First-principles data

Task: estimate the LDA result for rhombohedral ZrOHI (space group R-3m, No. 166) (at 8 GPa).
Answer: lowest Γ-point phonon frequency excluding acoustic modes (imaginary reported as negative) 71.94 cm-1

Q: What does r²SCAN+D4 give for cubic AlSrNaH6 (space group F-43m, No. 216)?
A: The calculated Eg (direct) is 3.189 eV.